HSE06 gives KTlAu2I4 [I222] ((010)-plane biaxial strain: -2.4%) a longest distance from Tl to its first shell of neighbours of 4.460 Å and a strain normal to the (010) plane of 2.245 %.
r²SCAN+rVV10 gives Tl2SnF2Cl4 [C2/m] ((001)-plane biaxial strain: +2%) a longest distance from Tl to its first shell of neighbours of 2.899 Å and a strain normal to the (001) plane of -2.274 %.